Calculated properties

crystal; space group; theory; electronic density of states near the Fermi level (within about 0.2 eV) [states/eV per atom]
SnGe3; R3m; PBEsol+D3; 0.065